{"formula": "O vacancy with added H near the interface of SiO2 on the polar faces of 4H-SiC (model 3)", "case": "0.8 Å into a-SiO₂ from interface 1 (a-SiO₂ on Si-face (0001) 4H-SiC)", "xc": "HSE", "remark": "one site in one model; its depth differs with its charge; this method missed its lab check", "transition level above valence band of 4H-SiC (+1/0) [eV]": 1.87, "transition level above valence band of 4H-SiC (0/-1) [eV]": 2.84}